Task: estimate the DFT-HSE06 result for TaBaO<sub>2</sub>N (P4/mmm).
Answer: computed direct gap E<sub>g</sub>^dir 1.53 eV, mass per unit volume 8.83 g/cm^3 and energy above the convex hull of competing phases 76 meV per atom

Q: What does DFT-r2SCAN give for WTi<sub>2</sub>B<sub>2</sub> (P4/mbm) (no spin)?
A: The enthalpy of formation is -0.68 eV atom⁻¹.

Task: estimate the DFT-r2SCAN result for the (116) surface of Co<sub>2</sub>HfB<sub>2</sub> (I4/mmm) (no spin).
Answer: work function Φ 4.21 eV

Task: estimate the DFT-r2SCAN result for Ba24Hf5ReO36 (P-3) (remark: the magnetic order is undecided).
Answer: maximum local magnetic moment 1.41 μ_B, magnetization 0.03 T and magnetic energy difference ΔE = E<sub>other</sub> − E<sub>FM</sub> (lowest-energy other order) 0.0 meV per magnetic atom

Task: estimate the DFT-r2SCAN result for PtPbSe (P2<sub>1</sub>3).
Answer: enthalpy of formation -0.46 eV atom⁻¹

Q: What does r²SCAN+rVV10 give for CdDyCsSe<sub>3</sub> (Cmcm) (remark: 4f moments left out)?
A: The total magnetic moment per atom is 0.00 μB per atom.

Q: What does DFT-r2SCAN give for the (110) surface of HfNb2Re (Fm-3m)?
A: The specific surface energy is 2.28 J/m2.

Q: What does DFT-r2SCAN give for boron in an interstitial position (B<sub>i</sub>) in Pt<sub>6</sub>Ca<sub>2</sub>Ge (C2/m)?
A: The binding energy (BE) of one additional B atom is 0.02 eV, the lattice volume expansion due to a single boron interstitial is 13.0 Å^3 and the total magnetic moment of the cell with one extra B atom relative to the pristine cell is 0.00 μ_B.

Task: estimate the DFT-HSE06 result for ZnRbP (P6<sub>3</sub>/mmc).
Answer: computed direct gap E<sub>g</sub>^dir 1.42 eV and computed band-gap energy (incl. SOC) 1.40 eV

Q: What does DFT-r2SCAN give for the (211) surface of Sn<sub>15</sub>SiO<sub>32</sub> (Fmmm)?
A: The specific surface energy is 1.67 J/m2.

Task: estimate the DFT-HSE06 result for Ba2SrTeO6 (R-3).
Answer: computed direct gap E<sub>g</sub>^dir 5.54 eV, mass per unit volume 6.15 g/cm^3 and energy above the convex hull of competing phases -42 meV per atom

Task: estimate the DFT-r2SCAN result for Pt<sub>3</sub>Sc<sub>5</sub> (P6<sub>3</sub>/mcm).
Answer: atomic volume 19.4 Å³/atom

Q: What does DFT-r2SCAN give for MoSn<sub>15</sub>Bi<sub>16</sub>O<sub>56</sub> (P-1)?
A: The atomic volume is 13.8 Å³/atom.

Q: What does DFT-HSE06 give for CdI2-type GeS<sub>2</sub>?
A: The computed bandgap energy is 1.36 eV.
Experiment gives GeS2 (phase not stated) a band gap of 3.4 eV.

Task: estimate the DFT-r2SCAN result for InSr<sub>4</sub>O<sub>5</sub> (I4).
Answer: enthalpy of formation -2.58 eV atom⁻¹

Task: estimate the r²SCAN+rVV10 result for the (0001) surface of Sc<sub>8</sub>C<sub>5</sub> (R-3m).
Answer: specific surface energy 1.56 J/m2